Computed values

Crystal & Space group & Method & Calculated electronic band gap [eV] \\
\hline
HgTl2SnI4 & C2/m & HSE12s & 2.25 \\